Crystal & System & Functional & Remark & (0/+) level relative to the valence band maximum [eV] & (0/+) level's depth below the conduction band minimum [eV] \\
\hline
rutile (titanium dioxide) & titanium-site ruthenium (RuTi), μ$_{tot}$(q = +1) = 3 μB, μ$_{tot}$(q = 0) = 2 μB, q = +1 in a metastable atomic configuration & DD-r2SCAN & depends on the cell's size & 1.71 & 1.77 \\